Computed values

r2SCAN meta-GGA run on cubic CaZr3ON3 [Pm-3m] finished: atomic volume = 12.4 Å³ per atom
r2SCAN meta-GGA run on cubic MgTa2N4 [Fd-3m] finished: atomic volume = 12.1 Å³ per atom
optB86b-vdW run on trigonal MoAs2Te2 [P3m1] finished: atomic volume = 25.5 Å³ per atom
HSE06 hybrid DFT run on SrHgCd2GeS6 [Cc] finished: atomic volume = 26.1 Å³ per atom